tetragonal LuScAl2O6 [P4/mmm] by MACE-MPA-0 (machine-learned potential) -> K_0 209 GPa
monoclinic Nb3AsP2 [C2], (100) in-plane biaxial strain of +1.6% by DFT (PBEsol) -> atomic volume 16.4 Å^3/atom
Sr2MgReO6 [Fm-3m], +1.2% shear strain between [001] and [110] by DFT (PBE) -> net magnetization 0.10 μ_B/atom
orthorhombic WGa4 [Immm] by WC (remark: doubtful: it includes the strain energy of another functional's geometry) -> formation energy from the elements 0.24 eV atom⁻¹
rhombohedral Mg2Cu3O5 [R3m] by SevenNet-0 (machine-learned potential) -> atomic volume 11.9 Å^3/atom
monoclinic Mg2SO4 [P2/c] by DFT (PBE) -> calculated E_g 1.19 eV
orthorhombic KScZr2O6 [Pmm2] by MACE-MPA-0 (machine-learned potential) -> VRH shear modulus G 25.54 GPa, Hill-averaged Young's modulus 70.53 GPa, VRH Poisson's ratio 0.381, polycrystalline longitudinal sound velocity 5.715 km s⁻¹, transverse wave speed c_T in a polycrystalline solid 2.507 km s⁻¹, Debye temperature from elastic constants 343.1 K
wurtzite boron arsenide by DFT (PBEsol) -> static relative permittivity 9.8